Calculated properties

crystal & case & functional & remark & result \\
\hline
W(OH)2Cl4 + H2O → W(OH)3Cl3 + HCl TS (protolysis, gas phase) & via the spin-singlet route & ωB97X-D3(BJ) & - & W-Cl distance (breaking bond) 2.79 Å; W-Cl Mayer bond order (breaking bond) 0.46; H-O distance (breaking bond) 1.37 Å; H-O Mayer bond order (breaking bond) 0.22; W-O distance (forming bond) 2.02 Å; W-O Mayer bond order (forming bond) 0.86 \\
a single Co adatom on Mo(110) with Pd in a quarter of its top layer & - & r2SCAN+rVV10 & functionals disagree on its spin; the added element's arrangement is assumed & distance to the nearest Mo atom (at the easiest hop's saddle) 2.36 Å; height above the clean surface's outermost atom (at the easiest hop's saddle) 1.80 Å; Bader charge (at the easiest hop's saddle) 0.04 e; magnitude of its Hirshfeld spin moment (at the easiest hop's saddle) 2.26 μB \\
fluorine substituting for oxygen in amorphous indium gallium zinc oxide (In:Ga:Zn = 4:1:1) & mean across sites & HISS + transition-state theory with r2SCAN prefactors & a learned potential made the glass; not checked against measurements; a lower hop is often missed; one hop doesn't show how mobile it is & log10 of the lowest-barrier hop's rate per second (charge +1, F moves to another place, at 100 °C) -9.9; log10 of the lowest-barrier hop's rate per second (charge +1, F moves to another place, at 250 °C) -3.2; log10 of the lowest-barrier hop's rate per second (charge +1, F moves to another place, at 400 °C) 0.4 \\
Al interstitial at the (11$\bar{2}$1) twin boundary in WC-type TaN & Γ = 1/0.66 atoms/nm² & RPBE & not checked against measurements & Rice-Wang change in the work of separation per solute atom (negative if embrittling) (solute at its most stable site on either fracture surface) -3.74 eV \\